DFT results

N2Sc4Se3 (C2/m, No. 12), (010) slab, slab thickness = 7.3 Å
functional: SCAN+rVV10
electron affinity: 3.32 eV

SrSb2 (strontium antimonide) (P21/m, No. 11), (110) slab, slab thickness = 6.4 Å
functional: optB88-vdW
electron affinity: 4.08 eV

RbNiInCl6 (rubidium nickel indium chloride) (P312, No. 149), (11-20) slab, slab thickness = 6.3 Å
functional: r2SCAN
electron affinity: 5.05 eV

AsF6K (C2/m, No. 12), (001) slab, slab thickness = 12.6 Å
functional: HISS
electron affinity: 2.71 eV

Ag2MgS4Si (I-42m, No. 121), (100) slab, slab thickness = 13.7 Å
functional: HSEsol
electron affinity: 4.80 eV

YScInN3 (yttrium scandium indium nitride) (Pmmn, No. 59), (010) slab, slab thickness = 4.7 Å
functional: LDA
electron affinity: 2.82 eV

SrYAuSe3 (strontium yttrium gold selenide) (P21/m, No. 11), (010) slab, slab thickness = 6.1 Å
functional: r2SCAN
electron affinity: 3.28 eV

As2Ga5N2P (R3m, No. 160), (11-20) slab, slab thickness = 3.6 Å
functional: HSE06
electron affinity: 3.25 eV

CaPb2Br6, sheet
functional: WC
electron affinity: 3.89 eV

ordered AlP0.5As0.5 (I-42d, No. 122), (110) slab, slab thickness = 3.9 Å
functional: HLE16
electron affinity: 4.30 eV

AuRbS2Se (C2/c, No. 15), (010) slab, slab thickness = 12.4 Å
functional: LDA
electron affinity: 2.73 eV

F2O6P2Zr, neutral fluorine vacancy defect in a sheet, 33-atom supercell
functional: WC
remark: doubtful
electron affinity: 4.61 eV